Calculated properties

crystal	space group	system	functional	remark	result
4H-carborundum	-	C vacancy neighboring S substituting for C, minimum-energy configuration at every charge state	HSE06	not checked against measurements	relaxation volume (charge +1, Fermi level at the valence band top) 7.3 Å³; relaxation volume (charge +1, Fermi level at the conduction band bottom) 7.6 Å³; slope of the formation energy with tensile biaxial strain in the (001) plane (charge +1, Fermi level at the valence band top) -61 meV/%; slope of the formation energy with tensile strain under uniaxial stress along [100] (charge +1, Fermi level at the valence band top, minimum over orientations) -140 meV/%; slope of the formation energy with tensile strain under uniaxial stress along [100] (charge +1, Fermi level at the valence band top, maximum over orientations) 34 meV/%
Pca21 Hf0.5Zr0.5O2 with Se replacing 1.56% of the anions	-	unstressed, disorder represented by a single Hf16Zr16O63Se quasirandom cell	HSE06	not checked against measurements	lattice constant a 5.270 Å; lattice constant b 5.077 Å; lattice constant c 5.098 Å
CH3CHOH* on O-precovered Mo(110), 10.7 O nm⁻²	-	lateral cell area: 1.12 nm²	rev-vdW-DF2	this method missed its lab check on clean surfaces; the layer has a lower arrangement that the search missed	formation energy (against CH4(g), H2O(g) and H2(g)) 1.11 eV
the gas-phase dissociative ionization e⁻ + Se(NH2)(OtBu) → Se(NH2)⁺ + OtBu + 2 e⁻	-	-	PBE0-D3(BJ)//ωB97X-D3(BJ)	not checked against measurements	thermochemical threshold energy at 0 K 10.76 eV
amorphous In-Ga oxide (In:Ga = 3:1)	-	O atom (bonded to 3 In and 1 Ga; 3.43 Å from the defect) at interstitial H (charge -1; as a hydroxyl; nearest metals Ga at 2.3 Å, In at 2.7 Å, In at 2.8 Å, In at 2.9 Å and In at 3.1 Å)	LAK on r2SCAN geometries	such values missed their lab check; a learned potential made the glass; metals trap two of the electrons, and in HSE06 such forms are almost never as stable as charge +1; includes a lasting rearrangement of the glass	quadrupole coupling C_Q of ¹⁷O 2.25 MHz
reaction Ir(cod)(Cp)* → Ir(cyclo[CCHCHCHCH])(cod)* + H* on Ir(211) precovered with 7.7 O per nm²	-	1.82 nm² cell, cod: 1,5-cyclooctadiene	rev-vdW-DF2	this method missed its lab check on clean surfaces' barriers; the barrier may be too low, as DFT didn't follow the whole path	activation barrier from the adsorbed reactant 0.58 eV
aqueous conversion of [Hf(C2H3O2)(OH)2(H2O)4]⁺ (distorted dodecahedral, singlet, ligand bound by 2 carboxyl O) to [Hf(C2H3O2)(OH)2(H2O)2]⁺ (octahedral, singlet, ligand bound by 2 carboxyl O)	-	balanced by liquid water; ligand, in any protonation state: acetate	LC-ωPBE-D3(BJ)/SMD//B3LYP-D4 with no outer waters	not checked against measurements	standard Gibbs energy change at 25 °C -6.6 kJ/mol
non-crystalline In–Ga–Zn oxide with [In]:[Ga]:[Zn] = 2:3:1	-	O atom (bonded to 1 In, 2 Ga and 1 Zn at 1.88 to 2.27 Å), quenched sample no. 8, free of defects	HSE06 on r2SCAN geometries	such values missed their lab check; a learned potential made the glass	quadrupole coupling C_Q of ¹⁷O 4.33 MHz
P (elemental phosphorus)	Cmce	(010)-oriented surface, black-phosphorus-type structure, axes a < c < b, 16.0 Å slab, relaxed in the 1×1 cell, cut between atomic planes 3.22 Å apart, for the P atom 2.11 Å below the outermost atom	r2SCAN+rVV10	-	outward displacement from the bulk site 0.00 Å; lateral displacement from the bulk site 0.00 Å; Bader charge 0.00 e; shortest P-P distance 2.212 Å
the reaction Co(tmeda)Cl2* → CoCl2* + tmeda* on Si-terminated CoSi2(111) precovered with 2.7 N(CH3)2 per nm²	-	1.49 nm² cell, tmeda: tetramethylethylenediamine	RPBE//rev-vdW-DF2	DFT didn't follow the whole path; further bonds break past the saddle; the top lies below the separated reactants or products	energy of the transition state relative to the gas-phase reactant 0.86 eV
praseodymium-doped HfO2 in the polar Pca2_1 phase, Pr on 18.8% of cation sites with compensating V_O on 4.69% of O sites	-	unstressed, disorder represented by a single Hf26Pr6O61 quasirandom cell	r2SCAN+rVV10	the polar phase is strongly distorted	mean static permittivity (at fixed strain) 22.9; static permittivity along the long axis a (at fixed strain) 21.7; static permittivity along b (at fixed strain) 23.5; static permittivity along the polar axis c (at fixed strain) 23.6
O interstitial near the interface of SiO2 on both c-plane faces of 4H-SiC (model no. 3)	-	0.7 Å into the amorphous SiO2 from interface 1, the Si face, (0001), of 4H-SiC against SiO2, bonded to 1 C + 1 Si at charge +2, bonded to 2 Si at charge -2	r2SCAN	one site in one model; a charge may be bound only by the small cell; the same calculation in HSE06 missed its lab check	effective correlation energy U (charge 0) 3.07 eV; effective correlation energy U (charge -1) 0.21 eV
hydroxylated monoclinic HfO2(001) surface (7.6 bridging OH/nm²)	-	C atom (in C8H24N4Ta; bonded to 3 H and N; one of 8 alike) of the adsorbed product of the step O-H* + Ta(NMe2)5 → O-Ta(NMe2)4* + HNMe2, surface concentration Γ = 0.95 nm⁻²	HSE06 ΔSCF on r2SCAN+rVV10 geometries	its lab check passed, but had no case like this; the product may have lower forms	core-level C 1s binding energy (from the vacuum level of the adsorbate-free surface, calibrated to one measured line) 290.52 eV
Si2CN4 (silicon carbodiimide nitride)	Aea2	Ba substituting for Si	r2SCAN with HSE06 band edges	-	zero phonon line (electron capture at charge -1) 3.60 eV; relaxation energy (electron capture at charge -1) 0.98 eV; mean phonon energy (electron capture at charge -1) 94 meV; classical barrier to nonradiative capture (electron capture at charge -1) 1.75 eV; emission width at 300 K (electron capture at charge -1) 0.74 eV
gallium zinc oxide (amorphous, 1 Ga per 5 Zn)	-	Zn atom (bonded to 4 O; 3.48 Å from the defect) at an O vacancy (charge +2; the missing O was bonded to 1 Ga and 2 Zn; nearest metals Zn at 2.2 Å, Zn at 2.3 Å, Ga at 2.7 Å, Ga at 3.1 Å and Zn at 3.3 Å)	LAK on r2SCAN geometries	such values missed their lab check; a learned potential made the glass; includes a lasting rearrangement of the glass	quadrupole coupling C_Q of ⁶⁷Zn -13.2 MHz
polar orthorhombic HfO2 doped with 6.25% La (cation-site basis) with both compensating (1.56%) and uncompensated (3.12%) vacancies on the O sites	-	stress-free, one Hf30La2O61 SQS, homogeneous ferroelectric reversal along the tetragonal-mediated path	r2SCAN+rVV10	an electronic state is unsure; the tetragonal structure is distorted	volume per cation site (at the transition state) 33.86 Å³; calculated band gap (at the transition state) 1.12 eV
InMe3 adsorbed on α-quartz SiO2(0001) with 9.7 F per nm²	-	intact molecule, surface coverage 0.70 nm^-2	HSE06-D3//r2SCAN+rVV10	not checked against measurements	adsorption energy (negative if bound) -0.43 eV
amorphous InGaZnO4 with 6.9 OH groups/nm²	-	N atom (in C4H13N2OSn; bonded to 2 C and Sn) of the adsorbed product of the step O-Sn(NMe2)3* + H2O → O-Sn(NMe2)2(OH)* + HNMe2 (earlier: Sn(NMe2)4 binds at O-H and loses NMe2 as HNMe2), surface concentration Γ = 0.86 nm⁻²	PBEsol ΔSCF on r2SCAN+rVV10 geometries	its lab check passed, but had no case like this; one small patch, and a learned potential made the glass; the surface is metastable, as it has a lower form; the product may have lower forms	core-level N 1s binding energy (from the vacuum level of the adsorbate-free surface, calibrated to one measured line) 402.28 eV
formation of [Rh(C2H8N2)(H2O)4]³⁺ from [Rh(H2O)6]³⁺ and C2H8N2 in aqueous solution with release of 2 H2O	-	ligand, in any protonation state: ethylenediamine	PBE0-D3(BJ)/SMD//B3LYP-D4 with no outer waters	the same calculation in ωB97M-V/SMD missed its lab check; the method's mean absolute error on like measurements is 10.0 log units	log10 of the binding constant at 25 °C 35.1
GaP (gallium(III) phosphide)	-	Ga vacancy neighboring Te substituting for P, charge +1, spin 3/2, about C3v symmetry, nucleus: Ga with 4 P at 2.35 to 2.36 Å, 2.35 Å from the atom with the most spin, mean of 6 alike	HSE06	the ground state is unsure	net spin on the atom (in its Voronoi cell) 0.007 electrons; net s spin on the atom (in its PAW sphere) -0.004 electrons; net p spin on the atom (in its PAW sphere) -0.002 electrons; net d spin on the atom (in its PAW sphere) 0.011 electrons
Si(110), with one H on each top Si atom, then modified (H replaced by F: 7.2 per nm²)	-	recoil ejection of SiF from the surface, kick along the outward normal to the group SiF as a whole, which has 3 Si-Si bonds to the surface and whose Si lies 1.33 Å below the highest atom, 1.25 nm² cell at 0 K	r2SCAN	this method missed its lab check on differences between elements' cohesive energies	frozen-atom removal energy (to take neutral SiF far away with every atom frozen) 6.47 eV
gallium zinc oxide (amorphous, 1 Ga per 1 Zn)	-	O atom (neighbours Ga at 1.86 Å (which has 4 O), Ga at 1.87 Å (4 O), Zn at 1.96 Å (4 O)), defect-free, melt-quenched sample 1, broadened by 1 eV, energy scale aligned to the experimental peak of ZnO	LAK with a full core hole on r2SCAN geometries	such values missed their lab check; a learned potential made the glass	onset of the O K-edge absorption (where the cross-section reaches 0.25 Mb) 532.51 eV; centroid of the O K-edge absorption (over 528 to 548 eV) 538.47 eV; peak energy of the O K-edge absorption (1st of 2 peaks) 534.4 eV; peak energy of the O K-edge absorption (2nd of 2 peaks) 538.1 eV
(0001) face of β-Si3N4 bearing 6.0 OH and 6.0 NH per 100 Å²	-	reaction O-H* + AlMe3 → O-AlMe2* + CH4 (first ligand exchange), lateral cell size 1.50 nm²	r2SCAN+rVV10	charges from the smooth valence density	Bader charge of the reacting H atom at the transition state 0.56 e; Bader charge of the reacting Al atom at the transition state 2.32 e; Bader charge of the reacting C atom at the transition state -0.68 e
interstitial hydrogen in amorphous indium tantalum oxide (In:Ta = 5:1)	-	In–H–In bridge in charge state -1, bonds of 1.84 and 2.13 Å, min. H···O separation 2.57 Å	r2SCAN	a learned potential made the glass; this method's wavenumbers just missed their lab check	highest harmonic wavenumber of H 1418 cm-1; Bader charge of H -0.44 e